Simulation summary

At the r2SCAN level, a substitutional copper impurity at the cobalt site (Cu<sub>Co</sub>) in Al<sub>2</sub>CoLaMg (P4/mmm) (sublattice concentration 1/8) shows a density of states N(E) averaged over approximately E<sub>F</sub> ± 0.4 eV of 0.403 states/eV per atom.
According to r²SCAN+D4+SOC, the (100) facet of In<sub>3</sub>P<sub>2</sub>As (Pmn2<sub>1</sub>) (film 8.4 angstroms in thickness) has a calculated direct gap E<sub>g</sub>,dir of 1.469 eV.
At the PBEsol level, the (0001) surface of Sc4Pt2Ag (R-3m) (7.4 Å film) shows an E<sub>vac</sub> − E<sub>F</sub> of 2.79 eV.
According to HSE06, a two-dimensional structure of ZrBrCl has a calculated widest band gap in the vicinity of the Fermi level of 1.494 eV and a calculated electronic gap between occupied and empty levels of 1.494 eV.
At the PBEsol level, Zr<sub>3</sub>MgN<sub>4</sub> (I4/mmm) shows a lowest zone-center optical phonon frequency (negative if imaginary) of 198.1 cm-1.
According to vdW-DF-cx, a (001)-oriented slab of In<sub>2</sub>PdSr<sub>2</sub> (~11 Å thick, indexed on the ordered crystal's axes, outermost In replaced by Sn) has a density of states N(E) averaged over approximately E<sub>F</sub> ± 0.2 eV of 0.537 states/eV per atom.
At the HSE06 level, Sc<sub>6</sub>As<sub>3</sub>Sb<sub>2</sub>Bi (C2/m) (remark: doubtful: it includes the strain energy of another functional's geometry) shows an E<sub>f</sub> of -1.31 eV atom⁻¹.
At the HSE06 level, the neutral yttrium vacancy (V<sub>Y</sub>) (14-fold site) in GaRu<sub>4</sub>Y<sub>5</sub> (P4/mmm) (40-atom cell, chemical potentials of the pure elements) (remark: doubtful: it includes the strain energy of another functional's geometry) shows an energy of formation of 3.65 eV.
According to r2SCAN, Se substituting for S (site 3 of 5) in a sheet of Hf3Ti2S10 (1 in 20) has an ionisation energy of 6.44 eV.
According to EAM (force field), the (110) surface of WMo3 (Fm-3m) (6.7 Å film) has a surface energy γ of 2.29 J m⁻².
At the PBEsol level, copper(II) chromate (Cmcm) shows an average volume per atom of 11.5 Å3/atom.
According to PBEsol+D3, Ca3SiO4Br2 (P-1) has a CBM effective mass of 0.37 m0.
According to r2SCAN, the (10-10) facet of Cu<sub>6</sub>La<sub>2</sub>Sr (P6/mmm) (film 6.4 angstroms in thickness) has a surface energy γ of 1.21 J m⁻².
According to PBEsol, Al<sub>3</sub>BAs<sub>3</sub>P (Cm) has an average volume per atom of 19.8 Å3/atom.
According to LDA, tantalum nitride (P6<sub>3</sub>/mmc) has a density of states N(E) averaged over approximately E<sub>F</sub> ± 0.4 eV of 0.183 states/eV per atom.
According to PBEsol+SOC, InFeZr<sub>2</sub> (P4/mmm) has a density of states N(E) averaged over approximately E<sub>F</sub> ± 0.2 eV of 0.814 states/eV per atom, a largest local magnetic moment (spin contribution) of 1.008 μ_B and a largest magnitude of the atomic orbital moment μ<sub>L</sub> of 0.028 μ_B.
At the HISS+SOC level, the (010) facet of TaYN<sub>2</sub>O (Pmc2<sub>1</sub>) (film 6.1 angstroms in thickness) shows an ionisation energy of 6.23 eV.
According to PBEsol, the neutral silicon vacancy (V<sub>Si</sub>) (site 1 of 8) in NiTi<sub>4</sub>Zr<sub>3</sub>Si<sub>8</sub> (Pm) (32-atom cell, chemical potentials of the pure elements) has an energy of formation of 3.12 eV.
According to HSE06, the (100) facet of rubidium tin trichloride (P2<sub>1</sub>/m) (film 11.0 angstroms in thickness) has a CBM depth below vacuum of 2.29 eV.
According to SG4, the (110) facet of Al<sub>2</sub>Au<sub>8</sub>Y (C2/m) (film 12.1 angstroms in thickness) has a calculated band-gap energy of 0.00 eV.
According to PET-OMat-S (machine-learned potential), a substitutional phosphorus impurity at the selenium site (P<sub>Se</sub>) (site 3 of 4) in a sheet of PtSSe (sublattice concentration 1/12) has a ΔE<sub>sub</sub> of 0.67 eV.
At the HSE06 level, Te substituting for As in Ga4P2AsSb (P2221) (1 in 4) shows a calculated widest band gap in the vicinity of the Fermi level of 1.066 eV and a calculated electronic gap between occupied and empty levels of 0.000 eV.
At the MS0 level, a substitutional ruthenium impurity at the titanium site (Ru<sub>Ti</sub>) in Ruddlesden-Popper strontium orthotitanate (sublattice concentration 1/5) (remark: doubtful: it includes the strain energy of another functional's geometry) shows a ΔE<sub>sub</sub> of 6.75 eV.
According to WC, CoCs<sub>3</sub>Cl<sub>5</sub> (I4/mcm) has a largest local magnetic moment (spin contribution) of 2.450 μ_B. In the lab, it shows an ordered moment of 3.2 μB (tetragonal, for Co, neutron diffraction).
According to HSE06, the (110) facet of Ta<sub>2</sub>Ti (I4/mmm) (film 11.6 angstroms in thickness) has an E<sub>vac</sub> − E<sub>F</sub> of 4.81 eV.
According to PBEsol, Mn<sub>4</sub>YSi<sub>2</sub> (Cmmm) has a density of states N(E) averaged over approximately E<sub>F</sub> ± 0.2 eV of 0.652 states/eV per atom, a Voigt–Reuss–Hill shear modulus of 130.2 GPa, an isotropic Young's modulus in the Voigt–Reuss–Hill (VRH) scheme of 316.6 GPa, a ν<sub>H</sub> of 0.216, an isotropic aggregate V<sub>P</sub> of 7.478 km/s and a transverse elastic wave velocity in the polycrystal of 4.503 km/s.
At the r²SCAN+SOC level, Ta5Pd (P4/mmm) shows a density of states N(E) averaged over approximately E<sub>F</sub> ± 0.4 eV of 0.944 states/eV per atom.
At the r2SCAN level, Mg2Rh5GaB2 (P4/mbm) shows a density of states N(E) averaged over approximately E<sub>F</sub> ± 0.4 eV of 0.265 states/eV per atom.
According to r2SCAN, AuNiPd<sub>2</sub> (P4/mmm) has a density of states N(E) averaged over approximately E<sub>F</sub> ± 0.4 eV of 0.773 states/eV per atom and a largest local magnetic moment (spin contribution) of 1.046 μ_B.
At the BEEF-vdW level, a neutral palladium-on-gallium antisite (Pd<sub>Ga</sub>) in AlGaCu<sub>2</sub>Pd<sub>2</sub>Zr<sub>2</sub> (P-4m2) (32-atom cell, chemical potentials of the pure elements) (remark: doubtful: it includes the strain energy of another functional's geometry) shows an energy of formation of 0.47 eV.
At the EAM (force field) level, CuAg<sub>6</sub> (R-3) shows a stiffness matrix element C44 of 29.03 GPa, a ν<sub>H</sub> of 0.364, an isotropic aggregate V<sub>P</sub> of 3.934 km/s, a transverse elastic wave velocity in the polycrystal of 1.817 km/s and a θ<sub>D</sub> from elastic constants of 239.4 K.
At the HSE06 level, a substitutional cobalt impurity at the nickel site (Co<sub>Ni</sub>) in Al<sub>10</sub>NiMo (R-3) (sublattice concentration 1/4) shows a ΔE<sub>sub</sub> of 0.48 eV.